[vdW-DF-C09] CuGeSb2Te5 (P3m1): density of states within about 0.2 eV of the Fermi energy = 0.458 states/eV per atom
[DFT-LDA] Sr2CoWS6 (Fm-3m), at 4 GPa (remark: doubtful): density of states within about 0.2 eV of the Fermi energy = 0.583 states/eV per atom, spin polarisation near the Fermi level = -18.40 %
[r²SCAN] N2 V1 Zr1 (R-3m): density of states within about 0.2 eV of the Fermi energy = 0.488 states/eV per atom, average Fermi velocity = 4.255 10⁵ m/s
[GGA-PBEsol] Au1 C6 (P6/mmm): density of states within about 0.2 eV of the Fermi energy = 0.191 states/eV per atom, C11 = 642.0 GPa, C12 = 120.6 GPa, C13 = 23.13 GPa, C33 = 17.92 GPa, C44 = -5.33 GPa
[RPBE] In1 Te1 (P63/mmc): density of states within about 0.2 eV of the Fermi energy = 0.319 states/eV per atom, average Fermi velocity = 8.249 10⁵ m/s
[r²SCAN] S5 Ta1 V1 (I4mm): density of states within about 0.2 eV of the Fermi energy = 0.554 states/eV per atom
[AM05] Ni5 Pd3 (Pm), biaxially strained by -2.4% in the (001) plane: density of states within about 0.2 eV of the Fermi energy = 1.862 states/eV per atom, spin polarisation near the Fermi level = -77.22 %, largest local magnetic moment (spin contribution) = 0.744 μ_B
[DFT-LDA] Mn1 Ni2 O3 (P-3m1): density of states within about 0.2 eV of the Fermi energy = 0.935 states/eV per atom, spin polarisation near the Fermi level = -22.94 %, largest local magnetic moment (spin contribution) = 3.930 μ_B
[GGA-PBEsol] Al1 Ga1 Pt1 (R-3m), using the AuGaAl cell parameters: density of states within about 0.2 eV of the Fermi energy = 0.394 states/eV per atom
[GGA-PBE] Ga2 O3 (P-4m2) (remark: doubtful): density of states within about 0.2 eV of the Fermi energy = 0.076 states/eV per atom
[PBE+D3(BJ)] MgAl (R-3m), +0.5% uniaxial strain along [1-100]: density of states within about 0.2 eV of the Fermi energy = 0.413 states/eV per atom, average Fermi velocity = 11.80 10⁵ m/s
[GGA-PBEsol] Cd1 Se2 Sn1 (P4/mmm), uniaxially strained by -1.2% along [001]: density of states within about 0.2 eV of the Fermi energy = 0.199 states/eV per atom
[GGA-PBEsol] Al3 In1 Ni2 (Fmm2): density of states within about 0.2 eV of the Fermi energy = 0.435 states/eV per atom
[GGA-PBEsol] VMoN2 (P-3m1): density of states within about 0.2 eV of the Fermi energy = 0.467 states/eV per atom, average Fermi velocity = 4.948 10⁵ m/s
[r²SCAN] Ti4Al2CN (P-3m1): density of states within about 0.2 eV of the Fermi energy = 0.428 states/eV per atom
[GGA-PBE] Co1 Sb2 Te4, free-standing 2D crystal, biaxial strain ε_∥ = -1.5% (remark: doubtful): density of states within about 0.2 eV of the Fermi energy = 0.416 states/eV per atom
[DFT-LDA] B4 Co2 Fe1 Ni1 (Pm), biaxially strained by +2% in the (010) plane: density of states within about 0.2 eV of the Fermi energy = 0.332 states/eV per atom, ΔE vs. the undeformed cell = 8.784 meV/atom, mean in-plane stress (negative in compression) = 8.937 GPa
[r²SCAN] Ge5 Sn1 (I-4m2) (remark: doubtful): density of states within about 0.2 eV of the Fermi energy = 0.015 states/eV per atom
[GGA-PBEsol] Ag3 Cu3 In2 (Pmm2), uniaxially strained by -2% along [100]: density of states within about 0.2 eV of the Fermi energy = 0.298 states/eV per atom, ΔE vs. the undeformed cell = 1.538 meV/atom, stress along the uniaxial loading direction (positive for tension) = -1.372 GPa
[DFT-LDA] B1 Li1 Zn3 (P6/mmm), P = 6 GPa: density of states within about 0.2 eV of the Fermi energy = 0.240 states/eV per atom
[DFT-LDA] P1 Te2 Ti2, free-standing 2D crystal: density of states within about 0.2 eV of the Fermi energy = 0.469 states/eV per atom
[PBE+D3(BJ)] Br1 P1 W1 (P-6m2), using the WPCl cell parameters: density of states within about 0.2 eV of the Fermi energy = 0.736 states/eV per atom
[LAK] face-centered cubic Pt, P = 4 GPa: density of states within about 0.2 eV of the Fermi energy = 1.806 states/eV per atom, average Fermi velocity = 4.101 10⁵ m/s
[GGA-PBE] CoPd2Au2Cu (Pm), +2% biaxial strain in the (001) plane (remark: doubtful): density of states within about 0.2 eV of the Fermi energy = 0.872 states/eV per atom
[LDA (VWN)] Al3 Fe1 La2 (R-3m): density of states within about 0.2 eV of the Fermi energy = 0.960 states/eV per atom, spin polarisation near the Fermi level = -34.63 %, largest local magnetic moment (spin contribution) = 2.277 μ_B
[GGA-PBEsol] Ta2Nb2MoC5 (R-3m): density of states within about 0.2 eV of the Fermi energy = 0.392 states/eV per atom
[GGA-PBE] Si1 Ti1 (Cmmm), biaxially strained by +2.4% in the (100) plane: density of states within about 0.2 eV of the Fermi energy = 0.582 states/eV per atom, ΔE vs. the undeformed cell = 10.13 meV/atom, mean in-plane stress (negative in compression) = 4.404 GPa
[DFT-LDA] S2 Se2 Sn1 W1 (P2/m): density of states within about 0.2 eV of the Fermi energy = 0.430 states/eV per atom
[PW91] RhAl5 (Amm2): density of states within about 0.2 eV of the Fermi energy = 0.395 states/eV per atom
[GGA-PBE] Al4 Cu1 Rh1 (I422), uniaxial [001] strain of +2%, laterally clamped (remark: doubtful: the k-mesh, or the interpolation on it, may be too coarse): density of states within about 0.2 eV of the Fermi energy = 0.390 states/eV per atom
[r²SCAN] Sn1 Ta1 Te4, free-standing 2D crystal (remark: doubtful): density of states within about 0.2 eV of the Fermi energy = 0.288 states/eV per atom
[WC] NbWC (P4/nmm): density of states within about 0.2 eV of the Fermi energy = 0.474 states/eV per atom